Calculated properties

At the DFT-r2SCAN level, Mo on W's site next to interstitial H in 2H-WSe2 (P63/mmc) (2H polytype, at the measured lattice, charge 0, C2v symmetry, atom: the defect's H, with 2 W and 1 Mo as neighbours) shows an on-site force constant along the stiffest axis (all other atoms fixed) of 6.50 eV/Å², an on-site force constant along the intermediate principal axis (all other atoms fixed) of 4.61 eV/Å², a self-force constant along the softest principal axis with the rest of the lattice frozen of 2.71 eV/Å² and a harmonic zero-point energy difference (H minus D) of 60 meV.
According to DFT-r2SCAN, the vacancy–Si complex (v_{In}–Si_{In}) in CuAu-I ordered InGaAs2 (P-4m2, #115) (In and Ga in alternate (001) planes (the real alloy is mostly random), charge -1, Cs symmetry, atom: the defect's Si, with 4 As as neighbours) (remark: a nearby empty level may soften the modes too much) has an on-site force constant along the stiffest axis (all other atoms fixed) of 11.4 eV/Å², an on-site force constant along the intermediate principal axis (all other atoms fixed) of 10.1 eV/Å² and a self-force constant along the softest principal axis with the rest of the lattice frozen of 9.78 eV/Å².
According to DFT-r2SCAN, O on P's site next to Si on Ga's site in zinc-blende GaP (F-43m) (charge 0, Cs symmetry, atom: the defect's Si, with 1 O and 3 P as neighbours) has an on-site force constant along the stiffest axis (all other atoms fixed) of 33.6 eV/Å², an on-site force constant along the intermediate principal axis (all other atoms fixed) of 16.6 eV/Å² and a self-force constant along the softest principal axis with the rest of the lattice frozen of 12.1 eV/Å².
At the DFT-r2SCAN level, the N–N complex (N_{O}–N_{O}) in cubic Y2O3 (charge +4, C1 symmetry, atom: the other of the defect's two N, with 1 N and 4 Y as neighbours) shows an on-site force constant along the stiffest axis (all other atoms fixed) of 120.6 eV/Å², an on-site force constant along the intermediate principal axis (all other atoms fixed) of 7.63 eV/Å² and a self-force constant along the softest principal axis with the rest of the lattice frozen of 1.51 eV/Å².
According to DFT-r2SCAN, the H–O complex (H_{i}–O_{N}) in BN (F-43m, #216) (charge 0, C3v symmetry, atom: the defect's O, with 3 B as neighbours) has an on-site force constant along the stiffest axis (all other atoms fixed) of 28.3 eV/Å², an on-site force constant along the intermediate principal axis (all other atoms fixed) of 27.6 eV/Å² and a self-force constant along the softest principal axis with the rest of the lattice frozen of 21.0 eV/Å².
At the DFT-r2SCAN level, the H–C complex (H_{i}–C_{Si}) in zinc-blende SiC (3C polytype, charge 0, C3v symmetry, atom: the defect's H, with 1 C as neighbours) shows an on-site force constant along the stiffest axis (all other atoms fixed) of 28.2 eV/Å², an on-site force constant along the intermediate principal axis (all other atoms fixed) of 3.12 eV/Å², a self-force constant along the softest principal axis with the rest of the lattice frozen of 3.12 eV/Å² and a harmonic zero-point energy difference (H minus D) of 81 meV.
According to DFT-r2SCAN, the Be–Al complex (Be_{Ga}–Al_{Ga}) in monoclinic Ga2O3 (charge 0, at a 6-fold site of Ga and a 4-fold site of Ga, C1 symmetry, atom: the defect's Al, with 6 O as neighbours) has an on-site force constant along the stiffest axis (all other atoms fixed) of 18.7 eV/Å², an on-site force constant along the intermediate principal axis (all other atoms fixed) of 18.5 eV/Å² and a self-force constant along the softest principal axis with the rest of the lattice frozen of 14.1 eV/Å².
At the DFT-r2SCAN level, N on C's site next to O on C's site in C (Fd-3m) (charge -1, Cs symmetry, atom: the defect's N, with 3 C as neighbours) shows an on-site force constant along the stiffest axis (all other atoms fixed) of 54.0 eV/Å², an on-site force constant along the intermediate principal axis (all other atoms fixed) of 49.7 eV/Å² and a self-force constant along the softest principal axis with the rest of the lattice frozen of 28.7 eV/Å².
According to DFT-r2SCAN, the O–Ga complex (O_{As}–Ga_{As}) in GaAs (gallium arsenide) (charge +1, C1 symmetry, atom: the defect's O, with 3 Ga as neighbours) (remark: the ground state's spin is unsure; a nearby empty level may soften the modes too much; the cell may be too small) has an on-site force constant along the stiffest axis (all other atoms fixed) of 10.7 eV/Å², an on-site force constant along the intermediate principal axis (all other atoms fixed) of 9.09 eV/Å² and a self-force constant along the softest principal axis with the rest of the lattice frozen of 3.60 eV/Å².
According to DFT-r2SCAN, the O–Hf complex (O_{i}–Hf_{Al}) in α-Al2O3 (charge +2, C1 symmetry, atom: the defect's O, with 1 O, 1 Al and 1 Hf as neighbours) has an on-site force constant along the stiffest axis (all other atoms fixed) of 35.5 eV/Å², an on-site force constant along the intermediate principal axis (all other atoms fixed) of 21.2 eV/Å² and a self-force constant along the softest principal axis with the rest of the lattice frozen of 10.3 eV/Å².
According to DFT-r2SCAN, a vacancy of O next to interstitial H in wurtzite BeO (P63mc) (charge -1, Cs symmetry, atom: the defect's H, with 3 Be as neighbours) has an on-site force constant along the stiffest axis (all other atoms fixed) of 20.4 eV/Å², an on-site force constant along the intermediate principal axis (all other atoms fixed) of 9.95 eV/Å², a self-force constant along the softest principal axis with the rest of the lattice frozen of 7.71 eV/Å² and a harmonic zero-point energy difference (H minus D) of 97 meV.
According to DFT-r2SCAN, the Fe–B complex (Fe_{i}–B_{Si}) in Si (charge +1, Cs but nearly C3v symmetry, atom: the defect's B, with 4 Si and 1 Fe as neighbours) has an on-site force constant along the stiffest axis (all other atoms fixed) of 13.6 eV/Å², an on-site force constant along the intermediate principal axis (all other atoms fixed) of 9.83 eV/Å² and a self-force constant along the softest principal axis with the rest of the lattice frozen of 8.73 eV/Å².
At the DFT-r2SCAN level, the N–Al complex (N_{i}–Al_{Ga}) in GaN (gallium nitride) (charge 0, C1 symmetry, atom: the defect's Al, with 5 N as neighbours) shows an on-site force constant along the stiffest axis (all other atoms fixed) of 25.9 eV/Å², an on-site force constant along the intermediate principal axis (all other atoms fixed) of 22.5 eV/Å² and a self-force constant along the softest principal axis with the rest of the lattice frozen of 15.3 eV/Å².
At the DFT-r2SCAN level, the H–Al complex (H_{i}–Al_{Zn}) in zinc-blende ZnS (charge 0, C3v symmetry, atom: the defect's H, with 1 Al as neighbours) shows an on-site force constant along the stiffest axis (all other atoms fixed) of 10.0 eV/Å², an on-site force constant along the intermediate principal axis (all other atoms fixed) of 2.96 eV/Å², a self-force constant along the softest principal axis with the rest of the lattice frozen of 2.95 eV/Å² and a harmonic zero-point energy difference (H minus D) of 61 meV.
At the DFT-r2SCAN level, the Si–S complex (Si_{Al}–S_{N}) in AlN (aluminum nitride) (charge +1, Cs symmetry, atom: the defect's Si, with 3 N and 1 S as neighbours) shows an on-site force constant along the stiffest axis (all other atoms fixed) of 31.4 eV/Å², an on-site force constant along the intermediate principal axis (all other atoms fixed) of 29.6 eV/Å² and a self-force constant along the softest principal axis with the rest of the lattice frozen of 17.2 eV/Å².
According to DFT-r2SCAN, the O–B complex (O_{N}–B_{Si}) in sinoite (Si2N2O) (charge 0, C1 symmetry, atom: the defect's O, with 2 Si as neighbours) has an on-site force constant along the stiffest axis (all other atoms fixed) of 45.6 eV/Å², an on-site force constant along the intermediate principal axis (all other atoms fixed) of 17.7 eV/Å² and a self-force constant along the softest principal axis with the rest of the lattice frozen of 6.89 eV/Å².